Simulation summary

DFT-r2SCAN run on grain boundary diffusion of S along the Σ5 (310)[001] symmetric tilt grain boundary in fcc Au (remark: this method missed its lab check) finished: migration barrier of the S_Au–V_Au complex in the [001] direction = 0.49 eV, activation energy for migration of the S interstitial or interstitialcy along [001] = 0.24 eV, activation energy for migration of the S interstitial or interstitialcy along [1-30] = 0.56 eV